We ran RPBE//rev-vdW-DF2 on the transfer of one hydrogen atom from adsorbed CH$_{3}$ to the Mo/N-terminated β-Mo$_{2}$N(001) surface to leave adsorbed CH$_{2}$ (remark: not checked against measurements) and found that its reaction energy with each species adsorbed separately is 0.00 eV.
When the reaction Mo(MeCp)(CO)2(NO) → Mo(MeCp)(CO)(NO)* + CO (Mo(MeCp)(CO)2(NO) = dicarbonyl(methylcyclopentadienyl)(nitrosyl)molybdenum) on amorphous SiO$_{2}$ film surface with an areal OH density of 4.1/nm² (1.45 nm² surface unit cell) is calculated with HSE06-D3(BJ)//r2SCAN+rVV10 (remark: not checked against measurements; one patch of a glass that a learned potential made; the slab has a lower form), the adsorbed-product state energy with respect to the isolated reactants is 0.44 eV, the E(separated products) − E(separated reactants) is 0.60 eV and the desorption energy of the gaseous by-product is 0.15 eV.
We ran ωB97M-V//r2SCAN+rVV10 on AlCl3 on the fully Si–OH terminated 4H-SiC(0001) surface (adsorbed without dissociation, 1.02/nm²) (remark: not checked against measurements; an idealized termination) and found that its adsorption energy relative to ½ Al$_{2}$Cl$_{6}$ is -1.06 eV.
When Mo(110) surface under thermal ALD of Mo with Mo(CH$_{2}$CHCHCH$_{2}$)$_{3}$, O$_{2}$ and CH$_{3}$OH supplied in turn (doses: 10 Pa for 2 s then 100 Pa for 10 s then 100 Pa for 10 s, with 5 s purges) is calculated with a mean-field microkinetic model on rev-vdW-DF2 (worse than guessing on published processes) (remark: this model missed its lab check; the precursor already loosens a ligand as it lands; the model has no sink for the precursor's carbon, so any that stays limits growth; saturation is unsure, as dense layers rebuild the surface; self-limited growth; not yet steady), the net GPC (Mo, 200 °C) is 0.75 atoms/nm².
When the process H$_{2}$O + Si(OH)$_{3}$(NHSiH$_{3}$) → SiH$_{3}$(NH$_{2}$) + Si(OH)$_{4}$ in the aqueous phase (1 M undissociated species in pure water, implicit solvent only) is calculated with ωB97M-V/SMD//B3LYP-D4 (remark: checked against only a few measurements), the Gibbs free energy of reaction at 25 °C is -37.4 kJ/mol and the reaction energy (electronic, no ZPE or thermal corrections) is -22.4 kJ/mol.
When the reaction Si-O + H2O → Si-OH + H-O of one molecule with one Si-O bond in Si$_{30}$B$_{8}$O$_{72}$ glass (a borosilicate with cation ratio B:Si = 4:15) (at a typical Si–O–Si linkage of 140°, breaking bond 1.63 Å, target Si bonded to 4 O, leaving O to 2 Si) is calculated with r2SCAN+rVV10 (remark: this method missed its lab check on reaction energies; the glass is a bond-switching model), the reaction Gibbs energy at 25 °C and 1 bar partial pressure of each gas is 0.96 eV, the reaction Gibbs energy at 400 °C and 1 bar partial pressure of each gas is 1.58 eV and the reaction Gibbs energy at 900 °C and 1 bar partial pressure of each gas is 2.38 eV.
When an O atom (neighbours Ga at 1.82 Å (which has 4 O), In at 2.08 Å (5 O), In at 2.18 Å (6 O)) in amorphous indium gallium zinc oxide with an atomic ratio of In:Ga:Zn = 5:1:3 (melt-quench model no. 3, without defects, 1 eV smearing, energy calibration from the experimental ZnO peak position) is calculated with r2SCAN with a full core hole (remark: not checked against measurements; a learned potential made the glass), the peak absorption cross section at the oxygen K edge (1st peak out of 4) is 0.94 Mb, the O K-edge XANES peak height (absolute cross section, 2nd of 4 peaks) is 0.67 Mb, the O K-edge XANES peak cross-section (peak 3 of 4) is 0.59 Mb and the O K-edge NEXAFS peak height (absolute cross section, 4th of 4 peaks) is 0.47 Mb.
We ran rev-vdW-DF2//r2SCAN+rVV10 on the removal of one surface atom as Al(g) on N/Al(111) with 7.3 N atoms nm⁻² adsorbed on the originally clean surface (surface unit cell of 0.83 nm²) (remark: not checked against measurements; a rebuilt layer, which a real surface needn't reach; an upper bound) and found that its lowest removal energy found among the sites, with any ligands supplied by the surface is 3.38 eV.